DFT results

(101) surface of α-cristobalite SiO$_{2}$ with 4.9 Q³ silanols per nm², reaction O-Ta(NMe2)4* + H2O + H2O → O-Ta(NMe2)3(OH)* + HNMe2 + H2O (co-reactant's ligand exchange; following O-H* + Ta(NMe2)5 → O-Ta(NMe2)4* + HNMe2; the grafted Ta is bonded to one O of the surface), in-plane supercell area of 1.63 nm²
functional: r2SCAN+rVV10
highest occupied level of the slab relative to the vacuum level after the reaction and removal of any gaseous product: -5.12 eV
slab ε$_{LUMO}$ referenced to the vacuum level (after the step, any evolved gas removed): -1.50 eV
post-step minus pre-step surface dipole moment per cell (outward positive, any released gas excluded): -0.12 e Å